DFT results

With r2SCAN on HSE06 geometries, we obtain for Ca on Hf's site next to interstitial Li in monoclinic HfO2 (P21/c) (charge 0, spin 1/2, about C1 symmetry, nucleus: Ca with 7 O at 2.21 to 2.41 Å and 1 Li at 2.34 Å, part of the defect, 2.36 Å from the atom with the most spin) (remark: this charge is never the stable one) a quadrupole coupling eQVzz/h of ⁴³Ca of -2.31 MHz and a net spin on the atom (in its Voronoi cell) of 0.008 electrons. Calculations on the Ca_Y–N_O complex in C-type yttria (charge -1, spin 1/2, on the Y site with 6 O at a mean 2.28 Å, about C1 symmetry, nucleus: Ca with 5 O at 2.29 to 2.41 Å and 1 N at 2.51 Å, part of the defect, 2.51 Å from the atom with the most spin) with HSE06 yield a quadrupole coupling eQVzz/h of ⁴³Ca of 2.08 MHz, a field-gradient asymmetry η of 0.53, a net spin on the atom (in its Voronoi cell) of 0.033 electrons, a net s spin on the atom (in its PAW sphere) of 0.004 electrons, a net p spin on the atom (in its PAW sphere) of 0.005 electrons and a net d spin on the atom (in its PAW sphere) of 0.014 electrons. Calculations on the Ca_Ga–Ge_Ga complex in wurtzite gallium(III) nitride (#186) (charge +1, spin 1/2, about C1 symmetry, nucleus: Ca with 4 N at 2.19 to 2.27 Å, part of the defect, 2.25 Å from the atom with the most spin) with r2SCAN on HSE06 geometries yield a quadrupole coupling eQVzz/h of ⁴³Ca of -2.22 MHz and a net spin on the atom (in its Voronoi cell) of 0.038 electrons. With HSE06, we obtain for Ca on Al's site next to Hf on Al's site in α-Al2O3 (R-3c) (charge -1, spin 1/2, about C3 symmetry, nucleus: Ca with 6 O at 2.09 to 2.29 Å, part of the defect, 2.83 Å from the atom with the most spin) a quadrupole coupling eQVzz/h of ⁴³Ca of -4.04 MHz, a field-gradient asymmetry η of 0.00, a net spin on the atom (in its Voronoi cell) of 0.060 electrons, a net s spin on the atom (in its PAW sphere) of 0.003 electrons and a net d spin on the atom (in its PAW sphere) of 0.047 electrons. Calculations on the Ca_Zr–Cl_O complex in monoclinic zirconium dioxide (#14) (charge 0, spin 1/2, on the O site with 3 Zr at a mean 2.09 Å, about C1 symmetry, nucleus: Ca with 6 O at 2.17 to 2.44 Å and 1 Cl at 2.59 Å, part of the defect, 2.31 Å from the atom with the most spin) with PBEsol on HSE06 geometries (remark: this charge is never the stable one) yield a quadrupole coupling eQVzz/h of ⁴³Ca of -2.06 MHz and a net spin on the atom (in its Voronoi cell) of 0.000 electrons. Calculations on Ca on Al's site next to Li on Al's site in wurtzite AlN (P63mc) (charge -2, spin 1/2, about Cs symmetry, nucleus: Ca with 5 N at 2.16 to 2.78 Å, part of the defect, 2.16 Å from the atom with the most spin) with PBEsol on HSE06 geometries yield a quadrupole coupling eQVzz/h of ⁴³Ca of 1.88 MHz and a net spin on the atom (in its Voronoi cell) of 0.040 electrons.